formula  space group  case  theory  remark  result
clean NiSi(010) surface (indexed in Pnma with b as the shortest axis)  -  surface Ni atom (bonded to 6 Si, and to Ti of the adsorbate; 1.3 Å below the adsorbate-free surface's top heavy atom; one of 2 alike) beside reacted TiI4 (split into I2Ti (on Ni and Si), I (on Si) and I (on Ni)), surface coverage 0.89 nm⁻²  RPBE ΔSCF on r²SCAN+rVV10 geometries  its lab check passed, but had no case like this; the thin slab distorts; the surface is metastable, as it has a lower form; its calibration, in a metal, may not carry over; other products may be lower  binding energy of the Ni 2p3/2 photoemission line (zero at the Fermi level, calibrated using one measured line) 853.17 eV
ZnO (space group P6_3mc) doped with 5.9×10²⁰ cm⁻³ of Bi replacing 1.39% of the Zn atoms  -  regularly spaced neutral dopants, constrained to the pristine r2SCAN cell, no SO coupling  TASK on r²SCAN geometries  the same calculation in HSE06 missed its lab check  m*_opt ∥ c (undoped host, rigid bands, same n) 0.386 m₀; in-plane (⊥ c) electron optical mass for the rigid-band host at equal carrier concentration 0.404 m₀
a-InGaZnO4 model prepared by cooling at 3 K/ps  -  O atom (bonded to 1 In, 1 Ga and 1 Zn; to 2 In, 1 Ga and 1 Zn without the defect; 2.83 Å from the defect) at an O vacancy (charge 0; the missing O was bonded to 1 In, 1 Ga and 1 Zn; nearest metals Zn at 1.5 Å, In at 1.6 Å, Ga at 2.6 Å, Ga at 3.3 Å and In at 3.7 Å)  r²SCAN  such values missed their lab check; a learned potential made the glass  ¹⁷O quadrupolar coupling constant C_Q 4.47 MHz; asymmetry parameter η of the electric field gradient tensor 0.85
Co_4 on clean monoclinic ZrO2(-111)  -  unreacted adsorbed state  HSE06+D3(BJ)//r²SCAN+rVV10  the same calculation in r2SCAN+rVV10 missed its lab check  total energy difference, heaped or upright configuration minus flat-lying configuration 0.54 eV
α-gallium nitride  -  Si_N center, uncharged defect with 1 unpaired spin, mean over directions  HSE06 (partly with r²SCAN force constants) + T-matrix and Boltzmann transport  the same calculation in r2SCAN missed its lab check; leaves out scattering by the defect's spin or reorientation; the change in the bonds probably reaches beyond the atoms calculated; from a small supercell, whose images affect the defect strongly  κL at 300 K with 1 × 10¹⁷ defects/cm³ 237 W/m-K; lattice thermal conductivity κL (300 K, 1e18 defects/cm³) 227 W/m-K; κL at 300 K with 1 × 10¹⁹ defects/cm³ 172 W/m-K; lattice thermal conductivity (LTC) with 1 × 10^20 defects/cm^3 at T = 300 K 73.8 W/m-K
gas-phase protolysis Cu(iPr-amd) + (CH3)2NNH2 → Cu(CH3N(CH3)NH) + HiPr-amd  -  HiPr-amd: N,N'-diisopropylacetamidine, iPr-amd: N,N'-diisopropylacetamidinate  ωB97M-V//ωB97X-D3(BJ)  this method missed its lab check on transition metals' reaction enthalpies  ΔrH(298 K) 51.6 kJ/mol; ΔrG(100 °C, 1 bar) 47.5 kJ/mol; ΔrG(200 °C, 1 bar) 46.1 kJ/mol; ΔrG(300 °C, 1 bar) 44.7 kJ/mol; ΔrG(400 °C, 1 bar) 43.3 kJ/mol
shorted capacitor of wurtzite Al0.67Sc0.33N (0001) on Ti-ended TiN(111) and under W(110)  -  8 cation planes thick, ordered alloy with zigzag chains of the rarer cation, rock-salt TiN and bcc W strained to fit the film, abrupt single-domain model, polarized away from the top interface  r²SCAN+rVV10  the same calculation in HSE06 missed its lab check; the bottom electrode is strained by up to 5.6%  Schottky barrier for electrons ΦBn (P away from the contact) 1.04 eV; Schottky barrier for electrons ΦBn (P toward the contact) 1.82 eV; p-type Schottky barrier with polarisation pointing away from the interface 2.35 eV; EF − EV at the interface that the polarisation points towards 1.58 eV
adsorbate-free β-Mo2N(001)  -  etch step *NH2 + *NH → *N + NH3(g) (NH3 forming from NH2 and a neighbouring NH; once the site has reacted with 3 HBr), 1.44 nm² slab cell  transition-state theory on RPBE//r²SCAN+rVV10  not checked against measurements; its electronic state is in doubt; other bonds change too; r2SCAN+rVV10's magnetism here may be an artefact; the initial surface may have a lower form; the surface is metastable, as it has a lower form  decimal logarithm of the rate constant for surmounting the barrier (s⁻¹) at T = 25 °C -14.1; decimal logarithm of the rate constant for surmounting the barrier (s⁻¹) at T = 250 °C -2.3; decimal logarithm of the rate constant for surmounting the barrier (s⁻¹) at T = 600 °C 4.0
O vacancy in the vicinity of the a-HfO2/a-La2O3 interface  -  a-HfO2 side, 5.4 Å from interface 1, site with 3 Hf nearest neighbors  r²SCAN  one site in one model; a metastable level in HSE06; the glass itself may hold the carrier; not converged with the cell's size; a lower structure may be missing; the same calculation in HSE06 missed its lab check  (+2/+1) charge transition level above the a-La2O3 VBM 3.44 eV
HfZrO4  Pc  Si on Hf's site next to interstitial O, polar orthorhombic phase, Hf and Zr in alternate (001) planes, charge -2, at a 3-fold site of O, C1 symmetry, local vibrational mode: the 2nd highest of 3 found about its light atoms, mainly a stretch of O-Si  r²SCAN  may lie within the host's longitudinal optical band  normalized kinetic energy distribution (KED) weight in the mode for a neighboring O atom 1.67 Å away from the defect's Si 0.31; fraction of the mode's kinetic energy localized on the defect's Si atom 0.28; normalized kinetic energy distribution (KED) weight in the mode for a neighboring O atom 1.69 Å away from the defect's Si 0.08; fraction of the mode's kinetic energy on a nearby O atom 0.06; fraction of the mode's kinetic energy localized on the defect's O atom 0.03
breaking of the Si–N bond by an aqueous H2F3⁻ ion in a Si(OSiH3)(NH2)2-NHSiH3 cluster representing silicon oxynitride  -  3 added explicit waters, c(etchant) = 1 mol/L, along the associative path  ωB97M-V/SMD//B3LYP-D4  this method missed its lab check  electronic energy of the product complex relative to the isolated reactants -201.4 kJ/mol
gas-phase insertion NbH3Cp2 + SiF2 → NbH2(SiHF2)Cp2  -  -  ωB97X-D3(BJ)  -  S(products) − S(reactants) at 298 K and 1 bar -177.1 J/(mol K); ΔZPVE from reactants to products 12.0 kJ/mol
molybdenite (molybdenum disulfide)  P6_3/mmc, No. 194  Cl_S–N_S, 2H polytype, at the measured lattice, charge 0, atom: Cl with 3 Mo at 2.52 Å, 1 N at 2.75 Å and 6 S at 3.18 to 3.19 Å, part of the defect  HSE06 ΔSCF on r²SCAN geometries  such values missed their lab check, which had only other elements  Cl 2p BE shift referenced to the chlorine-on-sulfur defect with charge +1 -0.95 eV
amorphous Ga-Zn-O with Ga:Zn = 1:5  -  O atom (bonded to 4 Zn; 3.93 Å from the defect) at interstitial H (charge -1; as a hydroxyl; nearest metals Zn at 2.3 Å, Zn at 2.4 Å, Zn at 2.5 Å, Ga at 2.5 Å and Zn at 2.7 Å)  LAK on r²SCAN geometries  such values missed their lab check; a learned potential made the glass; metals trap two of the electrons, and in HSE06 such forms are almost never as stable as charge +1; includes a lasting rearrangement of the glass  ¹⁷O quadrupolar coupling constant C_Q -1.64 MHz
a bilayer of GaSe-type GaInS2 (S-Ga-In-S from the bottom) on HfSe2 in AbC BaaB stacking  -  sites lettered from the bottom, anions in capitals, strained to a common lattice  rev-vdW-DF2  not checked against measurements  valence band edge Ev relative to the vacuum above the top surface -6.064 eV; conduction band edge with respect to the vacuum level above the slab -5.580 eV
amorphous Ga-Zn-O with Ga:Zn = 2:1  -  O atom (neighbours Ga at 1.85 Å (which has 4 O), Ga at 1.86 Å (4 O), Zn at 1.99 Å (4 O)), undefected host, quenched structure no. 8, broadening width 1 eV, energies corrected to reproduce the experimental peak in ZnO  LAK with a full core hole on r²SCAN geometries  such values missed their lab check; a learned potential made the glass  oxygen K-edge XAS onset (0.25 Mb cross-section threshold) 532.33 eV; O K-edge XAS centroid (528–548 eV) 538.56 eV; photon energy of the 1st of 2 absorption maxima at the oxygen K edge 534.0 eV; O K-edge NEXAFS peak energy (2nd peak out of 2) 540.2 eV
monoclinic gallium oxide  -  Au_Ga center, charge -2, on the Ga site with 6 O at 1.94 to 2.07 Å, atom: O with 2 Ga at 1.79 Å, 2.0 Å from the defect  HSE06 ΔSCF on r²SCAN geometries  such values missed their lab check  O 1s binding energy shift with respect to the corresponding site in the pristine bulk -1.84 eV; ΔEB(O 1s) relative to the perfect-crystal O site average -1.72 eV
C2H5 on MeCp-covered Ru(0001) (MeCp coverage 1.9 nm⁻²)  -  slab cell with a surface area of 1.59 nm²  rev-vdW-DF2  this method missed its lab check on clean surfaces; the clean surface's cell may differ in width  coverage-induced change in adsorption energy from the clean surface (positive if weaker) 0.18 eV
H elimination from adsorbed Pt(CH2CHCH2)2 to adsorbed Pt(CH2CHCH2)(CH2CHCH) on Si-terminated PtSi(011) (lattice axes b < a < c) carrying 5.7 I/nm²  -  slab cell with a surface area of 1.58 nm²  harmonic transition-state theory on RPBE//rev-vdW-DF2  the surface itself rearranges; the layer rearranges into a higher form than its reference, and a lower one may exist; an adsorbed state may be short-lived; only an estimate, as no saddle converged; may be too fast, as any rise to the separated fragments isn't counted; the reactant is unbound in this method, so this means little  decadic logarithm of the forward rate coefficient in s⁻¹ at 200 °C 3.3; decadic logarithm of the forward rate coefficient in s⁻¹ at 300 °C 5.1; decadic logarithm of the forward rate coefficient in s⁻¹ at 400 °C 6.3
O vacancy with 2 N in place of 2 O beside it near the interface of Al2O3 on As-terminated In0.5Ga0.5As(001)  -  1.0 Å into the amorphous Al2O3 from interface 1, the upper (001) face of In0.5Ga0.5As terminated in arsenic, against Al2O3  HISS  one site in one model; shallow levels aren't counted; includes a wider rearrangement of the stack; its depth differs with its charge  stable charge state q for EF anywhere in the In0.5Ga0.5As band gap 0.00 e
antipolar orthorhombic ZrO2 (space group Pbca) in which lanthanum and scandium substitute for 3.12% and 3.12% of the cations, respectively, and 1.56% of the oxygen sites are left empty to compensate  -  zero stress, one Zr30LaScO63 special quasirandom structure (SQS)  HSE06 on r²SCAN+rVV10 geometries  not checked against measurements  E − E_Pca2_1 -7.1 meV per formula unit
Ni (nickel)  Fm-3m, No. 225  Mg_Ni–Vac_Ni, in the lowest-energy configuration along its migration path  GGA-PBEsol  the same calculation in RPBE missed its lab check  defect relaxation volume 0.9 Å^3
amorphous In-Zn-O with In:Zn = 1:3  -  Zn atom (bonded to 3 O; to 4 O without the defect; 2.60 Å from the defect) at an O vacancy (charge +2; the missing O was bonded to 1 In and 3 Zn; nearest metals Zn at 2.2 Å, Zn at 2.2 Å, In at 2.6 Å, Zn at 2.6 Å and Zn at 3.5 Å)  r²SCAN  such values missed their lab check; a learned potential made the glass  ⁶⁷Zn quadrupole coupling C_Q (eQV_zz/h) 53.4 MHz; asymmetry parameter η of the electric field gradient tensor 0.38
rearranged form of hydroxylated hexagonal La2O3(0001), with OH, after adsorbing 3.3 HCl per nm²  -  removal of one surface atom as LaCl3(g), 1.20 nm² cell  rev-vdW-DF2//r²SCAN+rVV10  not checked against measurements; a rebuilt layer, which a real surface needn't reach; an upper bound  ΔE_removal at the most favorable site found, with any ligands drawn from the surface 5.96 eV
H interstitial near the interface of pseudomorphic Al0.5Ga0.5N with GaN(0001)  -  depth 6.3 Å in Al0.5Ga0.5N from interface 1, GaN Ga-face (0001) contacting Al0.5Ga0.5N, coordination 1 Ga + 1 N (q = +1) and 2 Al + 1 Ga (q = -1)  HSE  one site in one model; one charge is only metastable; the H stays a proton, with its electrons on the stack's own atoms; this method missed its lab check; includes rebonding  Franck–Condon (vertical) charge transition level, 0 → +1, above the GaN valence band edge 2.48 eV; Franck-Condon shift in the final state of the 0 → +1 charge transition 1.20 eV; mass-weighted displacement ΔQ between charge states +1 and 0 7.1 amu^½ Å
Ag2 cluster adsorbed on clean RuO2(110)  -  most stable isomer lying flat on the surface  GGA-PBEsol  the slab's magnetism may be an artefact  shortest Ag-Ag distance in the cluster 2.56 Å; shortest bond length to surface O 2.16 Å; cluster net charge from Bader analysis 0.52 e; Hirshfeld-partitioned net spin moment on the supported cluster 0.0 μ_B; cluster adhesion energy referenced to the unrelaxed gas-phase cluster in its supported shape (positive means bound) 2.47 eV
the gas-phase protolysis ZrCl2F2 + HF → ZrClF3 + HCl  -  -  r²SCAN-D4//ωB97X-D3(BJ)  the same calculation in ωB97M-V missed its lab check on transition metals' reaction enthalpies  ΔrH(298 K) -25.3 kJ/mol
perovskite BaZrO3 with 1 In for Zr and 1 interstitial H in 8 formula units  -  lowest arrangement found, stress-free, space group Pm, pseudocubic axes a ≤ b ≤ c  GGA-PBEsol  the same calculation in PBEsol on the r2SCAN+rVV10 structure missed its lab check  ε∞ along a 4.83; high-frequency dielectric constant along b 4.78; clamped-ion dielectric constant in the c direction 4.89
clean TiN(100) surface  -  ordered monolayer of the carboxylic acid C7H5F9O2 (R-COOH → RCOO* + ½ H2, R = 1H,1H,2H,2H-perfluorohexyl), coverage 2.8 molecules nm⁻², 1 per surface cell  r²SCAN+rVV10 on rev-vdW-DF2 geometries  this kind of calculation missed its lab check; such changes were mostly too negative  work function shift ΔΦ on coating 0.84 eV
AlAs (aluminum arsenide)  F-43m, No. 216  triaxial tension, σ1 = σ2 = σ3  r²SCAN  -  d(Al–As) of the most stretched bond at mean linear strain ε = 10% 2.703 Å; d(Al–As) of the most stretched bond at mean linear strain ε = 12% 2.752 Å; d(Al–As) of the most stretched bond at mean linear strain ε = 14% 2.801 Å; d(Al–As) of the most stretched bond at mean linear strain ε = 16% 2.851 Å; d(Al–As) of the most stretched bond at mean linear strain ε = 18% 2.900 Å; d(Al–As) of the most stretched bond at mean linear strain ε = 20% 2.949 Å
HBr on an otherwise clean Cu(110) surface  -  coverage 0.93 per nm², reacted: split into Br (on Cu) and H (on Cu), 1 Br-H bond opened  rev-vdW-DF2  the same calculation in r2SCAN+rVV10 missed its lab check  energy of reactive adsorption from the gas phase, negative for exothermic adsorption -1.78 eV
the gas-phase protolysis Pt(CH3)CpI2 + HI → PtCpI3 + CH4  -  -  PBE0-D3(BJ)//ωB97X-D3(BJ)  the same calculation in ωB97M-V missed its lab check on activation energies  enthalpy of activation at 298 K (singlet pathway, from separated reactants) 121.9 kJ/mol